At the level of a mean-field microkinetic model on rev-vdW-DF2 (worse than guessing on published processes), thermal ALD of Al3Ta on Al-terminated Al3Ta(110) from Ta(N(CH3)2)5, then AlH(CH3)2 (doses: 10 Pa for 2 s then 100 Pa for 10 s, with 5 s purges) (remark: this model missed its lab check; the model has no sink for the precursor's carbon, so any that stays limits growth; the cycles deposit an excess of the co-reactant's metal, with solid AlN favoured; the co-reactant alone keeps depositing its own metal) shows a net growth per cycle (GPC) of Ta at 200 °C of 0.0062 atoms/nm², a net growth per cycle (GPC) of Al at 300 °C of 400 atoms/nm² and a net growth per cycle (GPC) of Ta at 300 °C of 0.0075 atoms/nm².